Compound & Symmetry & Functional & Lowest zone-centre optic mode frequency (negative when imaginary) [1/cm] \\
\hline
monoclinic Sc$_{6}$O$_{5}$ & C2/m & MACE-MPA-0 (machine-learned potential) & 125.4 \\
tetragonal Al$_{3}$RhRu$_{3}$Ti & P4mm & DFT-PBEsol & 94.62 \\
RhNiCu4 & P4/mmm & MACE-MPA-0 (machine-learned potential) & 81.29 \\
MgBiS2Br & C2/m & DFT-PBEsol & 39.41 \\